{"compound": "HfZr2InB (hafnium zirconium indium boride)", "space_group": "P4/mmm", "method": "r2SCAN meta-GGA", "elastic constant C11 [GPa]": 273, "elastic constant C12 [GPa]": 45.5, "elastic constant C13 [GPa]": 48.3, "elastic constant C33 [GPa]": 281, "elastic constant C44 [GPa]": 76.2, "elastic constant C66 [GPa]": 69.5}
{"compound": "ScPdSi2 (scandium palladium silicide)", "space_group": "Cmcm", "method": "r2SCAN meta-GGA", "elastic constant C11 [GPa]": 169, "elastic constant C12 [GPa]": 77.2, "elastic constant C13 [GPa]": 95.7, "elastic constant C22 [GPa]": 252, "elastic constant C23 [GPa]": 121, "elastic constant C33 [GPa]": 201}